First-principles data

When La_Hf–La_Hf in o-hafnium oxide in Pca21 (charge -1, spin 1/2, about C1 symmetry, nucleus: Hf with 7 O at 2.03 to 2.23 Å, 2.23 Å from the atom with the most spin) is calculated with PBEsol on HSE06 geometries (remark: this charge is never the stable one; the defect's images may have set the spin's place; the electron may be partly the host's own), the net unpaired spin inside the atomic Voronoi polyhedron is -0.003 electrons.